Computed values

With r²SCAN, we obtain for In2AlGaO6 in R3 a mixing enthalpy with respect to R32 InAlO$_3$ and R32 InGaO$_3$ of -1.296 meV atom⁻¹.